With GGA-PBE, we obtain for CaNi$_{2}$As$_{2}$(100) [No. 139] (8.2 Å film) a surface energy of 0.9 J/m2.
With PET-OMAD-S (machine-learned potential), we obtain for the (11-20) surface of TaPbS2 [P63/mmc] (8.4 Å film) a surface energy of 1.1 J/m2.
With GGA-PBE, we obtain for W$_{2}$MoGe$_{2}$Si$_{4}$(010) [No. 44] (4.9 Å film) a surface energy of 2.0 J/m2.
Calculations on the (11-20) surface of InAlZnO4 [R3m] (8.2 Å film) with r²SCAN yield a surface energy of 1.3 J/m2.
With GGA-PBEsol, we obtain for CaSn(010) [No. 63] (22.6 Å film) (remark: doubtful: it includes the strain energy of another functional's geometry) a surface energy of 0.4 J/m2.
Calculations on V$_{3}$B$_{4}$(100) [No. 71] (5.9 Å film) with GGA-PBEsol yield a surface energy of 4.2 J/m2.
Calculations on the (11-20) surface of YLuAsBi [R3m] (6.3 Å film) with PET-OMAD-S (machine-learned potential) yield a surface energy of 1.1 J/m2.
Calculations on the (11-20) surface of Li2CdSiGe2 [R3m] (6.5 Å film) with GGA-PBE yield a surface energy of 0.4 J/m2.
Calculations on K$_{4}$BePAs(11-20) [No. 160] (5.7 Å film) with PET-MAD-S 1.6 (machine-learned potential) yield a surface energy of 0.3 J/m2.
Calculations on cubic Li$_{2}$S(110) (4.0 Å film) with RPBE (remark: doubtful: it includes the strain energy of another functional's geometry) yield a surface energy of 0.5 J/m2.
With SevenNet-0 (machine-learned potential), we obtain for RuRhAl$_{2}$(110) [No. 123] (6.4 Å film) a surface energy of 2.2 J/m2.
Calculations on the (100) surface of tetragonal WO3 [P4/ncc] (5.2 Å film) with r2SCAN+rVV10 yield a surface energy of 1.1 J/m2.
Calculations on ordered Ga$_{0.8}$Al$_{0.2}$As(010) [No. 8] (4.0 Å film) with GGA-PBEsol (remark: doubtful: it includes the strain energy of another functional's geometry) yield a surface energy of 0.6 J/m2.
Calculations on 1T-Li$_{2}$MnO$_{2}$(0001) (10.5 Å film) with PBE+U (remark: doubtful: it includes the strain energy of another functional's geometry) yield a surface energy of 0.4 J/m2.
With GGA-PBE, we obtain for ZrNbN$_{2}$(11-20) [No. 187] (7.7 Å film) a surface energy of 2.3 J/m2.
Calculations on the (110) surface of α-SnS [Pnma] (5.7 Å film) with PET-OMat-S (machine-learned potential) yield a surface energy of 0.4 J/m2.
Calculations on InAlAsBi(11-20) [No. 160] (15.6 Å film) with r²SCAN yield a surface energy of 0.5 J/m2.
Calculations on ferroelectric LiNbO$_{3}$(11-20) (5.2 Å film) with PET-MAD-S 1.6 (machine-learned potential) yield a surface energy of 1.0 J/m2.
Calculations on ordered RuGe$_{0.5}$Si$_{0.5}$(100) [No. 4] (4.8 Å film) with r²SCAN (remark: doubtful: it includes the strain energy of another functional's geometry) yield a surface energy of 1.8 J/m2.
With GGA-PBEsol, we obtain for the (100) surface of GeSiO4 [C2/m] (8.7 Å film) a surface energy of 1.9 J/m2.
With GGA-PBE, we obtain for HfNiSi(110) [No. 216] (8.1 Å film) (remark: doubtful: it includes the strain energy of another functional's geometry) a surface energy of 2.4 J/m2.
With GGA-PBE, we obtain for ordered Ge$_{0.5}$Sn$_{0.5}$O$_{2}$(010) [No. 65] (6.6 Å film) (remark: doubtful: it includes the strain energy of another functional's geometry) a surface energy of 0.8 J/m2.
With GGA-PBE, we obtain for the (110) surface of WMoSi4 [P4/mmm] (6.8 Å film) (remark: doubtful: it includes the strain energy of another functional's geometry) a surface energy of 2.2 J/m2.
With PET-OMat-S (machine-learned potential), we obtain for Fe$_{2}$CoNi(110) [No. 47] (6.2 Å film) a surface energy of 2.1 J/m2.
With r²SCAN, we obtain for Ni$_{2}$Cu$_{5}$(100) [No. 12] (8.2 Å film) a surface energy of 2.0 J/m2.
With PET-OMat-S (machine-learned potential), we obtain for the (0001) surface of Mn3Fe4 [R-3m] (5.6 Å film) a surface energy of 2.4 J/m2.
With r²SCAN, we obtain for LiC(010) [No. 71] (4.8 Å film) (remark: doubtful: it includes the strain energy of another functional's geometry) a surface energy of 0.9 J/m2.
Calculations on Ru$_{2}$PtCoAl$_{2}$(110) [No. 99] (6.2 Å film) with GGA-PBE yield a surface energy of 1.9 J/m2.
With RPBE, we obtain for WMo$_{2}$Si$_{6}$(010) [No. 71] (7.8 Å film) (remark: doubtful: it includes the strain energy of another functional's geometry) a surface energy of 2.2 J/m2.
Calculations on Ga-I(010) (19.1 Å film) with GGA-PBEsol yield a surface energy of 1.0 J/m2. Measurements on Ga (Cmce) find a mean surface energy of 0.77 J/m² (293 K).
Calculations on the (11-20) surface of AuInSeTe [R3m] (6.8 Å film) with rev-vdW-DF2 (remark: doubtful: it includes the strain energy of another functional's geometry) yield a surface energy of 0.3 J/m2.
With MACE-MPA-0 (machine-learned potential), we obtain for Cr$_{2}$TiS$_{4}$(001) [No. 12] (5.3 Å film) a surface energy of 0.3 J/m2.